Computed values

Within PBEsol, a (100)-oriented surface of MgZr₂In (space group I4/mmm, no. 139) (10.9 Å film) is found to have a surface energy of 1.51 J/m2.

Within HSE06, the (110) surface of KTlSe3 (space group Cmc21) (6.0 Å film) is found to have an electron affinity of 2.35 eV.

Within EV93, a (010)-oriented surface of In₃GaN₂As₂ (space group Cm, no. 8) (5.7 Å film) is found to have an electron affinity of 3.82 eV.

Fe₆Co₃Pt₂Ni (space group P4mm, no. 99) was studied in PBEsol, where its lattice constant a equals 2.687 Å and its lattice constant c equals 19.59 Å.

Within MACE-MPA-0 (machine-learned potential), a (010)-oriented surface of Sr₂CaP₄ (space group Fdd2, no. 43) (12.8 Å film) is found to have a surface energy of 0.59 J/m2.

Within PBEsol, Ge₈Sn₄SeSTe₁₀ (space group Cm, no. 8) is found to have a mean distance from Se to its 6 nearest neighbours of 2.914 Å and a mean distance from S to its 6 nearest neighbours of 2.867 Å.

Within HISS, a (010)-oriented surface of GdSi (space group Pnma, no. 62) (3.8 Å film) is found to have a magnetic moment of 3.50 μB/atom.

A neutral H interstitial in VNbCSn (space group P3̄m1, no. 164) (32-atom cell, from the pure elements) was studied in LDA (remark: doubtful: it includes the strain energy of another functional's geometry), where its formation energy equals 0.27 eV.

Within r2SCAN, a (001) film of La4GeSb (about 9 Å thick (on the ordered crystal's own axes)) is found to have a density of states within about 0.2 eV of the Fermi level of 1.327 states/eV per atom.

Ba substituting for Sr in Sr₂CaO₃ (space group P3̄m1, no. 164) (1 in 8) was studied in DSH, where its calculated widest gap near the Fermi level equals 6.266 eV and its calculated gap between filled and empty levels equals 6.266 eV.

Within r2SCAN, a neutral Ni vacancy defect (12-fold site) in SrNi₆P₂ (space group P4/mmm, no. 123) (36-atom cell) is found to have a density of states within about 0.4 eV of the Fermi level of 0.899 states/eV per atom, a spin polarisation near the Fermi level of -26.70 % and a largest spin moment on one atom of 0.883 μB.

A (110)-oriented surface of VRuIrGa (space group F4̄3m, no. 216) (8.5 Å film) was studied in r2SCAN, where its mean distance to the nearest neighbour equals 2.498 Å, its distance between the film's outermost nuclei equals 6.991 Å and its shortest distance between two atoms equals 2.377 Å.

Hf₃ZrSi₈ (space group Cm, no. 8) was studied in PET-OMAD-S (machine-learned potential), where its volume equals 16.0 Å³/atom.

Within HSE06, Fe₅As₄ (space group Imm2, no. 44) is found to have a magnetic moment of 1.52 μB/atom.

A (100)-oriented surface of ScZr₂Au₆ (space group C2/m, no. 12) (6.5 Å film) was studied in PBEsol, where its work function equals 3.75 eV.

Within PBEsol, Hf₂MnRh (space group Fm3̄m, no. 225) is found to have a lattice constant a of 6.346 Å, a density of 13.38 g/cm³, a mean distance to the nearest neighbour of 2.748 Å and a shortest distance between two atoms of 2.748 Å.

Ti₅MoSe₈ (space group P1, no. 1) (far pair) was studied in HSEsol (remark: doubtful: it includes the strain energy of another functional's geometry), where its interaction energy of the pair (negative for attraction) equals -0.100 eV.

Within r2SCAN, a neutral Cd vacancy defect in Mg₂CdZn₅O₈ (space group P3m1, no. 156) (64-atom cell) is found to have a mean outward shift of the defect site's first shell of neighbours of -0.006 Å and a largest shift of a host atom of 1.497 Å.

A neutral Co-on-Ru antisite (8-fold site) in Ru2CoNi2Al3 (space group R3m) (32-atom cell, from the pure elements) was studied in r2SCAN, where its formation energy equals 0.28 eV.

Si substituting for O in rhombohedral BaTiO3 (space group R3m) (1 in 21) was studied in r2SCAN, where its substitution energy equals 10.13 eV.

Within PBEsol, a (100)-oriented surface of ZrCoSi (space group Pnma, no. 62) (9.6 Å film) is found to have a work function of 4.77 eV.

A neutral Te-on-S antisite (site 2 of 2) in Mo₂S₂SeTe (space group P3m1, no. 156) (24-atom cell, from the pure elements) was studied in r²SCAN+D3(BJ), where its formation energy equals 1.23 eV.

Within r2SCAN, K₂MgGeSe₄ (space group I4̄2m, no. 121) is found to have an electron effective mass of 0.58 m_e.

Within DD-PBE0, KNa₂AsS₄ (space group I4̄2m, no. 121) is found to have a calculated widest gap near the Fermi level of 4.125 eV and a calculated gap between filled and empty levels of 4.125 eV.

Bi substituting for Si (site 1 of 2) in SiO₂ (space group Ibam, no. 72) (1 in 12) was studied in LDA, where its net spin moment of the cell equals 1 μB and its largest spin moment on one atom equals 0.229 μB.

A (112̄0)-oriented surface of Cd₂HgSe₂Te (space group P3m1, no. 156) (4.4 Å film) was studied in r2SCAN, where its mean distance to the nearest neighbour equals 2.616 Å, its distance between the film's outermost nuclei equals 3.079 Å and its shortest distance between two atoms equals 2.577 Å.

Within r2SCAN, a (112̄0)-oriented surface of Ba₂Ag₂AsSb (space group P6̄m2, no. 187) (4.7 Å film) is found to have an electron affinity of 2.58 eV.

Within SevenNet-l3i5+D3(BJ) (machine-learned potential), Br substituting for Se (site 3 of 4) in In₃GaSe₄ (space group R3m, no. 160) (1 in 16) is found to have a substitution energy of -0.08 eV.

Within rVV10, the (0001) surface of Fe3Si (space group P63/mmc) (8.1 Å film) is found to have a density of states within about 0.2 eV of the Fermi level of 0.990 states/eV per atom, a spin polarisation near the Fermi level of -16.37 %, a largest spin moment on one atom of 2.151 μB, a magnetocrystalline anisotropy (positive for an easy axis) of 0.159 meV/atom, a magnetocrystalline anisotropy per area of the film (positive for an easy axis) of 1.879 mJ/m² and an orbital moment of the most magnetic element of 0.051 μB.

Within HSE06, B substituting for O in Ni₃O₄ (space group I4₁/amd, no. 141) (1 in 16) (remark: doubtful) is found to have a net spin moment of the cell of 3 μB and a largest spin moment on one atom of 1.959 μB.

Within PBEsol, MgPb7Se8 (space group C2/m) is found to have a bulk modulus of 53 GPa.

LaYP₂ (space group R3̄m, no. 166) was studied in MACE-MPA-0 (machine-learned potential), where its volume equals 25.1 Å³/atom.